First-principles data

| crystal | case | functional | remark | result |
|---|---|---|---|---|
| clean β-Ga$_{2}$O$_{3}$(010) surface | surface Ga atom (bonded to 3 O, and to Cl of the adsorbate; 0.1 Å above the adsorbate-free surface's top heavy atom) beside the adsorbed product of the step MoO2Cl2 → MoO2Cl* + Cl*, adsorbed at a surface density of 0.73 × 10¹⁴ per cm² | PBEsol ΔSCF on r2SCAN+rVV10 geometries | its lab check passed, but had no case like this; the surface is metastable, as it has a lower form; its calibration, in a metal, may not carry over; the product may have lower forms | core-level Ga 2p3/2 binding energy (from the vacuum level of the adsorbate-free surface, calibrated to one measured line) 1123.01 eV |
| bare a-InGaZnO$_{4}$ | surface Ga atom (bonded to 4 O; 1.2 Å below the surface's top heavy atom; one of 4 alike) | r2SCAN ΔSCF on r2SCAN+rVV10 geometries | its lab check passed, but had no case like this; one small patch, and a learned potential made the glass; its calibration, in a metal, may not carry over | core-level Ga 2p3/2 binding energy (from the vacuum level, calibrated to one measured line) 1123.17 eV |
| GaN(10-10) slab with each top Ga terminated by a single OH and each top N by a single H | surface Ga atom (bonded to O and 3 N; 1.7 Å below the surface's top heavy atom; one of 6 alike) | HSE06 ΔSCF on r2SCAN+rVV10 geometries | its lab check passed, but had no case like this; its calibration, in a metal, may not carry over | core-level Ga 2p3/2 binding energy (from the vacuum level, calibrated to one measured line) 1122.35 eV |
| clean GaAs(110) | surface Ga atom (bonded to 3 As, and to Cl of the adsorbate; 0.2 Å below the adsorbate-free surface's top heavy atom) beside reacted SiCl4 (split into Cl3Si (on As) and Cl (on Ga)), adsorbed at a surface density of 0.74 × 10¹⁴ per cm² | PBEsol ΔSCF on r2SCAN+rVV10 geometries | its lab check passed, but had no case like this; its calibration, in a metal, may not carry over; other products may be lower | core-level Ga 2p3/2 binding energy (from the vacuum level of the adsorbate-free surface, calibrated to one measured line) 1121.82 eV |